Simulation summary

Calculations on the deprotonation of [Ta(C6H4O2)(OH)3(H2O)] to [TaO(C6H4O2)(OH)2(H2O)]⁻ and H⁺ in aqueous solution (ligand, in any protonation state: catecholate) with ωB97M-V/C-PCM//B3LYP-D4 with no outer waters and a literature proton hydration energy (remark: the same calculation in ωB97M-V/SMD missed its lab check) yield a pK_a at 25 °C of 4.8. Calculations on nickel replacing molybdenum in orthorhombic molybdenum mononitride (space group #62) (rich limits set by the pure elements or spontaneous vacancies, ignoring other compounds) with PBEsol on r2SCAN geometries (remark: not checked against measurements; the perfect host can distort, which makes this less sure) yield a solution energy of Ni under Mo-rich conditions, relative to bulk Ni of 1.90 eV and a solution energy of Ni under N-rich conditions, relative to bulk Ni of 0.83 eV. Calculations on the etch step (*O)Si(OH)3 + HF(g) → *OH + SiF(OH)3(g) (HF breaking the last Si-O back bond; once the site has reacted with 2 H2O) on a-SiO2 surface with OH coverage of 4.1 nm⁻² (at the Si that starts bonded to O at 1.61, O at 1.61, O at 1.63 and O at 1.65 Å, whose 1.63 Å bond breaks, 1.45 nm² cell) with HSE06-D3(BJ)//r2SCAN+rVV10 (remark: not checked against measurements; one patch of a glass that a learned potential made; one site of one small amorphous model; the surface is metastable, as it has a lower form) yield an E_ads of the reactant (negative if bound) of -0.65 eV, a reaction energy from separated reactants to separated products of 0.34 eV, a ΔE (separated reactants → adsorbed products) of -0.73 eV and an E_des of the gaseous product of 1.07 eV. Calculations on an O atom (bonded to 3 Ga; 2.94 Å from the defect) at an O vacancy (charge 0; the missing O was bonded to 3 Ga; nearest metals Ga at 1.6 Å, Ga at 1.6 Å, Ga at 1.9 Å, Ga at 3.4 Å and Ga at 3.5 Å) in amorphous Ga2O3 with r2SCAN (remark: such values missed their lab check; a learned potential made the glass; the sign means little, as η is near 1) yield a nuclear quadrupole coupling constant C_Q of ¹⁷O of 4.16 MHz and an EFG asymmetry parameter η of 0.91. With r2SCAN on r2SCAN+rVV10 geometries, we obtain for the adsorbed product of the step O-Hf(NMe2)3* → O-HfH(NMe2)2* + MeN=CH2 (earlier: Hf(NMe2)4 binds at O-H and loses NMe2 as HNMe2) on hydroxylated monoclinic HfO2(-111), with 2.3 terminal OH and 2.3 bridging OH per nm² (coverage 0.76 per nm²) (remark: the product may have lower forms) a vacuum-level shift upon adsorption (vs. the adsorbate-free surface) of -0.41 eV. Calculations on an interstitial N atom beneath the NiSi2(111) surface with Si termination (2.0 N atoms/nm², most stable site 2.58 to 5.16 Å deep) with rev-vdW-DF2 (remark: a whole plane shifted sideways, so it may depend on the slab's size) yield a maximum host-atom displacement of 0.58 angstrom and a host strain energy E_strain of 1.67 eV. Calculations on the reaction RuO4 → RuO4* (between the inhibitors) at a full inhibitor layer of butanoic acid (bound by nPrCOOH → C4H7O2* + ½ H2; 6.1 per nm²) on clean (111) surface of copper (1.48 nm² cell) with rev-vdW-DF2//r2SCAN+rVV10 (remark: not checked against measurements; the inhibitors move aside, over an unknown barrier; the top may be a constrained point on the way into the layer) yield an apparent barrier (transition state vs. separated reactants) of 1.30 eV. Calculations on the surface reaction SiH2Cl2_ads → SiHCl2_ads + H_ads on C54-type TiSi2(131) terminated by both Si and Ti atoms (axis convention a < b < c) with rev-vdW-DF2 (remark: not checked against measurements) yield a reaction energy at infinite separation of the adsorbed species of -0.55 eV. With rev-vdW-DF2, we obtain for single Ga vacancy in a freestanding GaS monolayer (remark: not checked against measurements) a formation energy in the neutral charge state (μ_Ga from bulk Ga) of 3.11 eV, a formation energy of the neutral defect under Ga-rich conditions of 3.11 eV and a formation energy of the neutral defect under S-rich conditions of 1.83 eV. With HSE06, we obtain for C_Si near the 4H-SiC(1-100)/SiO2 interface (5.5 Å into the 4H-SiC from interface 1, at a site bonded to 4 C) (remark: one site in one model) a net spin moment, q = 0 of 0.00 μ_B, a nearest-neighbor distance of the C atom, to C, charge state 0 of 1.648 angstrom and an IAO charge of the C atom, charge state 0 of 0.09 e. Calculations on the 180° polarization domain wall on (11-20) in wurtzite-structure AlN (the armchair inversion boundary, at +4% biaxial strain across the polar axis) with HSE06 on r2SCAN+rVV10 geometries (remark: not checked against measurements) yield a domain wall formation energy per unit area of 233.1 mJ/m² and a DW migration barrier (whole wall, one step) of 193.7 mJ/m². Calculations on an O atom (bonded to 2 Ga and 1 Zn; 3.67 Å from the defect) at interstitial H (charge -1; as a hydroxyl; nearest metals Ga at 2.3 Å, Zn at 2.5 Å, Ga at 2.8 Å, Zn at 2.8 Å and Ga at 2.9 Å) in amorphous In-Ga-Zn-O (In:Ga:Zn = 1:3:2) with r2SCAN (remark: not checked against measurements; a learned potential made the glass; metals trap two of the electrons, and in HSE06 such forms are almost never as stable as charge +1; without the cell's charged background, about 0.2 eV higher per unit of positive charge; with the core hole its sign may differ) yield a ΔEB(O 1s, initial state) with respect to the pristine-film O average of -0.20 eV and an initial-state O 1s core-level shift (CLS) from the same atom's binding energy in the pristine structure of 0.07 eV.